Computed values

When the gas-phase reaction SiCl3OCH3 → SiHCl3 + HCHO is calculated with optB88-vdW//PBE0-D3(BJ) (remark: the same calculation in ωB97M-V missed its lab check on main-group barriers), the ΔH‡(298 K), single step is 312.5 kJ mol⁻¹. We ran PBE0-D3(BJ) on the gas-phase reaction TaBr5 + H2 → TaHBr4 + HBr (remark: not checked against measurements; the saddle lies below the separated products) and found that its ΔH‡ (298 K), one step, relative to separated reactants is 96.8 kJ mol⁻¹ and its entropic term ΔS‡ of the one-step barrier at 298 K and 1 bar, measured from separated reactants is -115 J/(mol K). When the exchange reaction SiH2I2(g) + SiH2Cl2(g) → SiHClI2(g) + SiH3Cl(g) is calculated with ωB97M-V//ωB97X-D3(BJ) (remark: not checked against measurements), the H(TS) − H(separated reactants) at 298 K on the singlet (S = 0) surface is 170.8 kJ mol⁻¹. When the gas-phase reaction LaCp3 + NH3 → LaCp2(NH2) + CpH is calculated with ωB97M(2)//PBE0-D3(BJ) (remark: not checked against measurements; the saddle lies below the separated products; the barrier from the reactants' complex may be much higher), the ΔH‡ (298 K), one step, relative to separated reactants is 94.6 kJ mol⁻¹. We ran ωB97M-V//ωB97X-D3(BJ) on the gas-phase oxidative addition Ir(EtCp) + NH3 → IrH(EtCp)(NH2) (remark: this method missed its lab check on activation energies; strong spin-orbit coupling is left out) and found that its H(TS) − H(separated reactants) at 298 K on the singlet (S = 0) surface is -73.9 kJ mol⁻¹. We ran CCSD(T)//PBE0-D3(BJ) on the gas-phase reaction SiI2(CH3)2 → SiI2CH2 + CH4 (remark: the same calculation in ωB97M-V missed its lab check on main-group barriers) and found that its ΔH‡(298 K), single step is 388.1 kJ mol⁻¹. We ran ωB97M-V//ωB97X-D3(BJ) on the gas-phase abstraction Ru(PhEt)(chd) + OH → Ru(cyclo[CH2CHCHCHCHCH])(PhEt) + H2O (PhEt: ethylbenzene, chd: 1,3-cyclohexadiene) (remark: this method missed its lab check on activation energies; part of the path wasn't followed, so the barrier may be higher) and found that its doublet TS enthalpy relative to isolated reactants (T = 298 K) is -57.9 kJ mol⁻¹. We ran PW6B95-D3(BJ)//ωB97X-D3(BJ) on the gas-phase conversion of GeH4 to GeH3OCH3 via protonolysis by CH3OH with release of H2 (remark: the same calculation in ωB97M-V missed its lab check on activation energies) and found that its H(TS) − H(separated reactants) at 298 K on the singlet (S = 0) surface is 174.0 kJ mol⁻¹. When the gas-phase reaction Zr(N(CH3)2)4 + SiH(NH2)3 → ZrH(N(CH3)2)3 + Si(NH2)3(N(CH3)2) (second reactant: a molecular model of a hydride on nitride; surface modeled: silicon nitride) is calculated with r2SCAN-D4//ωB97X-D3(BJ) (remark: not checked against measurements; the saddle lies below the separated products; another of the model's groups binds in the highest saddle, which may lie too low), the H(TS) − H(separated reactants) at 298 K on the singlet (S = 0) surface is -33.6 kJ mol⁻¹. We ran ωB97M-V//ωB97X-D3(BJ) on the gas-phase conversion of Al(CH3)2Cl to Al(CH3)2I via protonolysis by HI with release of HCl (remark: this method missed its lab check on activation energies; the saddle lies below the separated products) and found that its H(TS) − H(separated reactants) at 298 K on the singlet (S = 0) surface is 2.1 kJ mol⁻¹. When the gas-phase reaction Al(CH3CH2CH2CH2)(CH3)2 → AlH(CH3)2 + CH3CH2CHCH2 is calculated with r2SCAN-D4//PBE0-D3(BJ) (remark: the same calculation in ωB97M-V missed its lab check on main-group barriers; the saddle lies below the separated products), the ΔH‡(298 K), single step is 100.9 kJ mol⁻¹. When the gas-phase protolysis CoCp2 + HCOOH → Co(HCOO)Cp + CpH is calculated with PW6B95-D3(BJ)//ωB97X-D3(BJ) (remark: the same calculation in ωB97M-V missed its lab check on activation energies; part of the path wasn't followed, so the barrier may be higher), the activation enthalpy ΔH‡ at 298 K (quartet pathway, relative to isolated reactants) is 60.6 kJ mol⁻¹. When the gas-phase reaction Zr(NEtMe)4 + HF → ZrF(NEtMe)3 + HNEtMe is calculated with r2SCAN-D4//PBE0-D3(BJ) (remark: not checked against measurements; the reactants first form a complex; the barrier from the reactants' complex may be much higher), the ΔH‡ (298 K), one step, relative to separated reactants is -59.5 kJ mol⁻¹. When the gas-phase reaction SiBr4 + H2S → SiBr3(SH) + HBr is calculated with PBE0-D3(BJ) (remark: not checked against measurements; the barrier from the reactants' complex may be much higher), the ΔH‡ (298 K), one step, relative to separated reactants is 124.2 kJ mol⁻¹ and the entropic term ΔS‡ of the one-step barrier at 298 K and 1 bar, measured from separated reactants is -136 J/(mol K). When the gas-phase reaction SiH3Me + NH3 → SiH2Me(NH2) + H2 is calculated with CCSD(T)//PBE0-D3(BJ) (remark: not checked against measurements; the barrier from the reactants' complex may be much higher), the ΔH‡ (298 K), one step, relative to separated reactants is 177.5 kJ mol⁻¹. When Ti(CH3)Cl3 + SiH4 → Ti(SiH3)(CH3)Cl2 + HCl (silylation, gas phase) is calculated with PW6B95-D3(BJ)//ωB97X-D3(BJ) (remark: not checked against measurements), the H(TS) − H(separated reactants) at 298 K on the singlet (S = 0) surface is 183.8 kJ mol⁻¹. When the gas-phase reaction Ta(NEtMe)5 → Ta(NHMe)(NEtMe)4 + C2H4 is calculated with PBE0-D3(BJ) (remark: not checked against measurements), the one-step activation enthalpy at 298 K is 258.9 kJ mol⁻¹ and the one-step entropy change on activation at 298 K and 1 bar is -5 J/(mol K). When AlCl3 + SiHCl3 → Al(SiCl3)Cl2 + HCl (silylation, gas phase) is calculated with CCSD(T)//ωB97X-D3(BJ) (remark: not checked against measurements), the H(TS) − H(separated reactants) at 298 K on the singlet (S = 0) surface is 174.7 kJ mol⁻¹. We ran r2SCAN-D4//ωB97X-D3(BJ) on the gas-phase ligand exchange Pt(MeCp)(CH3)3 + Si2H6 → PtH(MeCp)(CH3)2 + CH3SiH2SiH3 (remark: not checked against measurements; part of the path wasn't followed, so the barrier may be higher) and found that its H(TS) − H(separated reactants) at 298 K on the singlet (S = 0) surface is 104.7 kJ mol⁻¹. When the gas-phase conversion of AlH(CH3)2 to Al(NH2NH)(CH3)2 via protonolysis by N2H4 with release of H2 is calculated with PW6B95-D3(BJ)//ωB97X-D3(BJ) (remark: the same calculation in ωB97M-V missed its lab check on activation energies), the H(TS) − H(separated reactants) at 298 K on the singlet (S = 0) surface is -0.5 kJ mol⁻¹. We ran ωB97M-V//PBE0-D3(BJ) on the gas-phase reaction Al(dmap)I2 → Al(CH3)I2 + CH3N(CH3)CH2CHO (dmap: 1-dimethylamino-2-propoxide) (remark: this method missed its lab check on main-group barriers; the saddle lies below the separated products) and found that its ΔH‡(298 K), single step is 282.2 kJ mol⁻¹. We ran PW6B95-D3(BJ)//ωB97X-D3(BJ) on the gas-phase reaction WF6 + SiH3NHSiH3 → W(N(SiH3)2)F5 + HF (second reactant: a molecular model of an imide bridge; surface modeled: silicon nitride) (remark: not checked against measurements) and found that its H(TS) − H(separated reactants) at 298 K on the singlet (S = 0) surface is 99.7 kJ mol⁻¹. When the gas-phase reaction InCl2(NEtMe) → InCl2(NHMe) + C2H4 is calculated with CCSD(T)//ωB97M-V (remark: not checked against measurements), the one-step activation enthalpy at 298 K is 268.5 kJ mol⁻¹. We ran r2SCAN-D4//ωB97X-D3(BJ) on the gas-phase silylation NbCl5 + SiH4 → Nb(SiH3)Cl4 + HCl (remark: not checked against measurements) and found that its H(TS) − H(separated reactants) at 298 K on the singlet (S = 0) surface is 114.6 kJ mol⁻¹. We ran r2SCAN-D4//ωB97X-D3(BJ) on the gas-phase reaction Hf(CH3)2Cp2 + Si(OH)2(OSiH3)2 → Hf(OSi(OH)(OSiH3)2)(CH3)Cp2 + CH4 (second reactant: a molecular model of a geminal silanol; surface modeled: silica) (remark: not checked against measurements) and found that its H(TS) − H(separated reactants) at 298 K on the singlet (S = 0) surface is -4.9 kJ mol⁻¹. When the gas-phase reaction Ta(NtBu)H(NEtMe)2 → Ta(NtBu)(NEtMe) + HNEtMe is calculated with r2SCAN-D4//PBE0-D3(BJ) (remark: not checked against measurements; the saddle lies below the separated products), the one-step activation enthalpy at 298 K is 237.2 kJ mol⁻¹. When the gas-phase reaction GaH2(OiPr) → GaH3 + Me2CO is calculated with r2SCAN-D4//PBE0-D3(BJ) (remark: not checked against measurements; the saddle lies below the separated products), the one-step activation enthalpy at 298 K is 93.6 kJ mol⁻¹. We ran ωB97M(2)//PBE0-D3(BJ) on the gas-phase reaction HfCp2(OiPr)2 → HfCp2H(OiPr) + Me2CO (remark: not checked against measurements) and found that its one-step activation enthalpy at 298 K is 209.8 kJ mol⁻¹. When the exchange reaction SiF4(g) + BH3(g) → SiHF3(g) + BH2F(g) is calculated with ωB97M-V//ωB97X-D3(BJ) (remark: not checked against measurements), the H(TS) − H(separated reactants) at 298 K on the singlet (S = 0) surface is 57.8 kJ mol⁻¹. When the gas-phase reaction Sc(OEt)3 + H2O → Sc(OH)(OEt)2 + EtOH is calculated with ωB97M(2)//PBE0-D3(BJ) (remark: not checked against measurements; the saddle lies below the separated products; the reactants first form a complex; the barrier from the reactants' complex may be much higher), the ΔH‡ (298 K), one step, relative to separated reactants is -70.7 kJ mol⁻¹. We ran r2SCAN-D4//PBE0-D3(BJ) on the gas-phase reaction Ru(CH2CHCH2)2(cod) → Ru(cyclo[CH2CH2CHCHCH2CHCHCH])(CH2CHCH2) + CH3CHCH2 (cod: 1,5-cyclooctadiene) (remark: the same calculation in ωB97M-V missed its lab check on main-group barriers) and found that its ΔH‡(298 K), single step is 239.8 kJ mol⁻¹. When the abstraction reaction SnCl4 + SiH3 → SnCl3 + SiH3Cl in the gas phase is calculated with ωB97M-V//ωB97X-D3(BJ) (remark: this method missed its lab check on activation energies), the doublet TS enthalpy relative to isolated reactants (T = 298 K) is 3.9 kJ mol⁻¹.